Crystal; Symmetry; System; Functional; Result
tetragonal FeHfGe(001); P4/nmm; film thickness 6.2 Å; LDA; calculated energy gap 0.2 eV
monoclinic SnMg4GeO8; Cm; -; WC; average electron effective mass 0.31 mₑ
tetragonal AgTi2; I4/mmm; platinum atom occupying a titanium lattice site, 1/18 substitution; r2SCAN; ΔE_sub -0.9 eV
trigonal Cu2BaGeS4; P3121; neutral missing sulfur atom (site 2 of 2), 24-atom cell, chemical potentials of the pure elements; r²SCAN+D3(BJ)-ATM; formation energy E_f 2.3 eV